HfWO5 [Pm, no. 6] (under +2% of biaxial strain in the (100) plane (on the ordered crystal's own axes)) was studied in GGA-PBE (remark: doubtful: the average over energy may be far from the value at the Fermi level itself, and can even change the other way), where its density of states within about 0.4 eV of the Fermi level equals 0.067 states/eV per atom.